Computed values

When Sc2Th5S8 (Immm) is calculated with r²SCAN, the mean atomic volume is 23.5 Å³/atom.
We ran r²SCAN on BiIrMo3O12 (#14) and found that its formation energy is -1.77 eV per atom.
When CrNb4V2SiO20 (#81) is calculated with r²SCAN, the calculated band gap E_g is 2.19 eV.
When Cu6RhO8 (P-1) is calculated with r²SCAN, the mean atomic volume is 10.6 Å³/atom.
When Li2MgHf2N4 (R-3m) is calculated with r²SCAN, the mean atomic volume is 10.4 Å³/atom.
When Ag8Cu8Al15SbS32 (#81) is calculated with r2SCANh, the crystal density is 3.79 g/cc.
We ran GGA-PBEsol on Ti2Ge2N (P63/mmc) and found that its net magnetization is 0.00 μB per atom.
We ran r2SCAN+rVV10 on In2AlO4F (#62) and found that its crystal density is 6.24 g/cc, its formation energy with respect to competing phases is 48 meV atom⁻¹ and its E_coh is 5.16 eV per atom.
We ran HSEsol on Mg27Cd8PoTe36 (#6) and found that its formation energy is -0.86 eV per atom.
When Bi2Ge2O7 (Fd-3m) is calculated with G0W0 with spin-orbit coupling, the calculated band gap E_g is 3.95 eV.
When the neutral O vacancy in spinel disodium tungstate is calculated with r2SCAN+U, the change in net spin moment caused by a single vacancy is 0.00 μB.
We ran r²SCAN on an interstitial H atom in InGaN2 (#122) and found that its relaxation volume Ω_rel of an interstitial hydrogen atom is 7.6 Å3 and its ΔM_tot of the cell on adding one H atom is 0.00 μB.